Computed values

formula  symmetry  case  functional  remark  surface formation energy [J/m²]
Zr2CoNiGeSb  R3m  (01-18)-oriented surface, non-spin-polarized  r²SCAN  may be polar  2.04